DFT results

Task: estimate the TM result for ZrSnSe4 (space group C2/m) (remark: doubtful: it includes the strain energy of another functional's geometry).
Answer: ΔHf -0.86 eV atom⁻¹